At the r2SCAN on HSE06 geometries level, Al on Zr's site next to Y on Hf's site in HfZrO4 (Pc) (polar orthorhombic phase, Hf and Zr in alternate (001) planes, charge -1, spin 1/2, about C1 symmetry, nucleus: Zr with 7 O at 2.03 to 2.31 Å, 4.67 Å from the atom with the most spin) (remark: this charge is never the stable one; the isotropic part lacks core polarization; in a test radical the isotropic part was over 25% off the all-electron value) shows an axial ⁹¹Zr hyperfine coupling b (A∥ = a + 2b) of -0.96 MHz.
According to PBEsol on HSE06 geometries, the fluorine-niobium pair (F_i–Nb_Zr) in m-zirconia (charge +1, spin 1/2, about C1 symmetry, nucleus: Zr with 7 O at 2.07 to 2.29 Å and 1 F at 2.25 Å, 2.22 Å from the atom with the most spin) (remark: a lower, rearranged state exists; the isotropic part lacks core polarization) has an axial ⁹¹Zr hyperfine coupling b (A∥ = a + 2b) of -1.40 MHz.